Simulation summary

r²SCAN and r²SCAN+rVV10 predicts that tetragonal Ga2MgTe4 (space group I-4) has a refractive indices for light polarised (across c) of 2.757 and a refractive indices for light polarised (along c) of 2.829.
r2SCAN meta-GGA predicts that α-MoSi2 (space group I4/mmm) has a thermal expansion at 300 K (a) of 6.5 ppm/K, a thermal expansion at 300 K (b) of 6.5 ppm/K and a thermal expansion at 300 K (c) of 7.1 ppm/K. As measured, it has a linear thermal expansion coefficient of 8.25 10⁻⁶/K (tetragonal, in the basal plane, 293 to 1343 K) and a linear thermal expansion coefficient of 9.4 10⁻⁶/K (along c).
r²SCAN with spin–orbit coupling predicts that hole-type charge carriers in monoclinic CdP4 (space group P2_1/c) (remark: The undoped crystal's own electrons and holes change the coefficient by 10 μV/K or more up to 10¹⁹ per cm³ at 900 K, and the second set's often at heavier doping and lower temperature too. Those values hang on the gap, and on giving electrons and holes the same relaxation time. r2SCAN usually makes a gap too narrow. HSE06 gives these bands a gap of 1.03 eV) has a highest power factor over relaxation time (with a coefficient of at least 100 microvolt per K, 300 K) of 3.4 ×10¹⁰ W/(m K² s).
r2SCAN meta-GGA gives tetragonal Be4Te3Se (space group P-4m2) (T = 600 K) a frequency below which heat is carried in 100 nm grains (50%) of 91 cm-1 and a frequency below which heat is carried in 100 nm grains (90%) of 140 cm-1.
r2SCAN meta-GGA gives K2Ca3Si3O10 (space group C2/c) (at 300 K) a frequency below which heat is carried (50%) of 75 cm-1 and a frequency below which heat is carried (90%) of 395 cm-1.
HSE06 with spin–orbit coupling gives hole-type charge carriers in greenockite (CdS) a Seebeck coefficient at 900 K (doping 1e+18 per cm³) of 735 μV/K, a Seebeck coefficient at 900 K (doping 1e+19 per cm³) of 536 μV/K, a Seebeck coefficient at 900 K (doping 1e+20 per cm³) of 340 μV/K and a Seebeck coefficient at 900 K (doping 1e+21 per cm³) of 159 μV/K.
HSE06 with spin–orbit coupling gives conduction-band electrons in tetragonal Hf2Mg2BaO7 (space group I4/mmm) a Seebeck coefficient at 900 K (doping 1e+18 per cm³) of -667 μV/K, a Seebeck coefficient at 900 K (doping 1e+19 per cm³) of -469 μV/K, a Seebeck coefficient at 900 K (doping 1e+20 per cm³) of -276 μV/K and a Seebeck coefficient at 900 K (doping 1e+21 per cm³) of -122 μV/K.
r²SCAN with spin–orbit coupling predicts that B8 MgTe (remark: The undoped crystal's own electrons and holes change the coefficient by 10 μV/K or more up to 10¹⁸ per cm³ at 900 K, and the second set's often at heavier doping and lower temperature too. Those values hang on the gap, and on giving electrons and holes the same relaxation time. r2SCAN usually makes a gap too narrow. HSE06 gives these bands a gap of 1.24 eV) has a undoped carriers of each sign (600 K) of 5.6e+14 per cm³ and a undoped carriers of each sign (900 K) of 4.7e+16 per cm³.
HSE06 with spin–orbit coupling predicts that conduction-band electrons in orthorhombic LiSrTa2O7H (space group Ama2) has a highest power factor over relaxation time (300 K) of 6.3 ×10¹⁰ W/(m K² s), a highest power factor over relaxation time (600 K) of 12 ×10¹⁰ W/(m K² s) and a highest power factor over relaxation time (900 K) of 20 ×10¹⁰ W/(m K² s).
r²SCAN and r²SCAN+rVV10 predicts that monoclinic PtSeS (space group P2_1/m) has an electronic permittivity of 17.5, an ionic permittivity of 1.38, a refractive index of 4.19, a birefringence of 0.994, a reflectance below the gap of 0.377 and an electronic polarisability of 12.2 Å³ per formula unit.
r2SCAN meta-GGA predicts that MnP-type ZrTe (space group Pnma) has a phonon energy below which half of the resistivity at 77 K lies of 12 meV.
r2SCAN meta-GGA predicts that cubic LiH (space group Fm-3m) has a mean phonon frequency (Li) of 343 cm-1 and a mean phonon frequency (H) of 891 cm-1.
r²SCAN+rVV10 predicts that orthorhombic ZnSmCsTe3 (space group Cmcm) (T = 300 K) has a median free path (heat carriers) of 13 nm, a median speed (heat carriers) of 1.3 km/s and a median lifetime (heat carriers) of 10 ps.
r²SCAN with spin–orbit coupling predicts that conduction-band electrons in double perovskite LuBa2SbO6 has a Seebeck coefficient at 300 K (doping 1e+18 per cm³) of -366 μV/K, a Seebeck coefficient at 300 K (doping 1e+19 per cm³) of -180 μV/K and a Seebeck coefficient at 300 K (doping 1e+20 per cm³) of -53 μV/K.
r2SCAN meta-GGA gives rhombohedral EuOF (T = 600 K) a cubic forces at classical thermal displacements percent of harmonic of 23, a four phonon percent of heat carrying phonons scattering of 8 and a tunnelling percent of conductivity of 9.
r2SCAN meta-GGA gives tetragonal Ni2ScSi2 (space group I4/mmm) an electron phonon coupling lambda of 0.35, a three lowest branches share of lambda of 36 %, a superconducting temperature of 0.13 K, a superconducting temperature anisotropic of 0.25 K, a superconducting temperature by McMillan's formula of 0.15 K and a superconducting temperature by Allen and Dynes formula of 0.15 K.
r2SCAN meta-GGA gives tetragonal perovskite SnTiO3 (space group P4mm) a rms displacement at 298 K (Ti, c) of 0.081 Å, a rms displacement at 298 K (Ti, perpendicular to c) of 0.067 Å, a rms displacement at 298 K (Sn, c) of 0.087 Å, a rms displacement at 298 K (Sn, perpendicular to c) of 0.111 Å, a rms displacement at 298 K (O, c) of 0.099 Å and a rms displacement at 298 K (O, perpendicular to c) of 0.105 Å.
r2SCAN meta-GGA predicts that Al6Ge5 (space group R-3c) (at 600 K) has a lattice thermal conductivity within one 100 nm grain (a) of 1.8 W/(m K), a lattice thermal conductivity within one 100 nm grain (b) of 1.8 W/(m K) and a lattice thermal conductivity within one 100 nm grain (c) of 1.9 W/(m K).
r²SCAN with spin–orbit coupling predicts that GaTe (space group R-3m) (remark: The undoped crystal's own electrons and holes change the coefficient by 10 μV/K or more up to 10¹⁸ per cm³ at 600 K and up to 10¹⁹ at 900 K, and the second set's often at heavier doping and lower temperature too. Those values, of which some even have their sign reversed, hang on the gap, and on giving electrons and holes the same relaxation time. r2SCAN usually makes a gap too narrow. HSE06 gives these bands a gap of 0.70 eV) has a undoped carriers of each sign (300 K) of 7e+15 per cm³, a undoped carriers of each sign (600 K) of 6.7e+17 per cm³ and a undoped carriers of each sign (900 K) of 4.1e+18 per cm³.
r²SCAN+rVV10 predicts that monoclinic Ba2CN2Cl2 (space group C2/m) has a rms displacement along one axis at 0 K (Ba) of 0.042 Å, a rms displacement along one axis at 0 K (C) of 0.061 Å, a rms displacement along one axis at 0 K (N) of 0.068 Å and a rms displacement along one axis at 0 K (Cl) of 0.063 Å.
r²SCAN+U predicts that monoclinic SrMn3P4O14 (space group P2_1/c) has a rms displacement at 298 K (P, a) of 0.072 Å, a rms displacement at 298 K (P, b) of 0.075 Å, a rms displacement at 298 K (P, c) of 0.069 Å, a rms displacement at 298 K (O, a) of 0.094 Å, a rms displacement at 298 K (O, b) of 0.095 Å and a rms displacement at 298 K (O, c) of 0.094 Å.
r2SCAN meta-GGA gives tetragonal PaAs2 (space group P4/nmm) a nearest neighbours (As–As) of 2.83 Å and a nearest neighbours (Pa–As) of 2.91 Å.
r2SCAN meta-GGA gives monoclinic Ge7Si9 (space group Pm) (remark: signs depend on the cell's orientation) a piezoelectric strain coefficient (d11) of 0.0 pC/N, a piezoelectric strain coefficient (d12) of 0.0 pC/N, a piezoelectric strain coefficient (d13) of 0.0 pC/N, a piezoelectric strain coefficient (d15) of 0.0 pC/N, a piezoelectric strain coefficient (d24) of 0.0 pC/N and a piezoelectric strain coefficient (d26) of 0.0 pC/N.
HSE06 with spin–orbit coupling gives hole-type charge carriers in orthorhombic Sn4CaSe5 (space group Immm) a Seebeck coefficient at 300 K (doping 1e+18 per cm³) of 276 μV/K, a Seebeck coefficient at 300 K (doping 1e+19 per cm³) of 115 μV/K and a Seebeck coefficient at 300 K (doping 1e+20 per cm³) of 60 μV/K.
HSE06 with spin–orbit coupling gives monoclinic OsSbTe (space group P2_1/c) a undoped Seebeck coefficient with scattering by density of states (900 K) of -41 μV/K.
r²SCAN+rVV10 predicts that monoclinic Bi4Sc2Ba3 (space group C2/m) has a rms displacement along one axis at 0 K (Ba) of 0.044 Å, a rms displacement along one axis at 0 K (Sc) of 0.051 Å and a rms displacement along one axis at 0 K (Bi) of 0.038 Å.
r2SCAN meta-GGA gives YF3 (space group P63/m) (at 600 K) a cubic forces at classical thermal displacements percent of harmonic of 22, a four phonon percent of heat carrying phonons scattering of 8 and a tunnelling percent of conductivity of 12.
r²SCAN+U gives MgFeGe2O6 (space group C2/c) (at 300 K) a lattice thermal conductivity (a) of 9.1 W/(m K), a lattice thermal conductivity (b) of 8.5 W/(m K) and a lattice thermal conductivity (c) of 13 W/(m K).
HSE06 with spin–orbit coupling gives hole-type charge carriers in tetragonal In3CuP2Te2 (space group P-4m2) a highest power factor over relaxation time (300 K) of 5.7 ×10¹⁰ W/(m K² s), a highest power factor over relaxation time (600 K) of 20 ×10¹⁰ W/(m K² s) and a highest power factor over relaxation time (900 K) of 37 ×10¹⁰ W/(m K² s).
r²SCAN+U predicts that rhombohedral Ni3Mg5O8 (space group R-3m) has a rms displacement along one axis at 298 K (Mg) of 0.063 Å, a rms displacement along one axis at 298 K (Ni) of 0.059 Å and a rms displacement along one axis at 298 K (O) of 0.064 Å.
r²SCAN+U gives trigonal NiMgCaF6 (space group P-31c) a mean phonon frequency (Ca) of 227 cm-1, a mean phonon frequency (Mg) of 354 cm-1, a mean phonon frequency (Ni) of 239 cm-1 and a mean phonon frequency (F) of 296 cm-1.
r2SCAN meta-GGA gives monoclinic In2TlRb3O6 (space group C2/m) (T = 300 K) a median free path (heat carriers) of 25 nm, a median speed (heat carriers) of 2.3 km/s and a median lifetime (heat carriers) of 9.3 ps.